Computed values

With PBEsol, we obtain for a neutral As-site vacancy (next to 4 Ga) in Al₂Ga₃P₂As₃ (Cm) (calculated in a cell of 30 atoms) a mean outward shift of the defect site's first shell of neighbours of -0.311 Å and a largest shift of a host atom of 0.541 Å.

Calculations on the (11-20) surface of Cd4As2S (P3m1) (6.7 Å film) with PBEsol yield a computed band gap of 1.03 eV.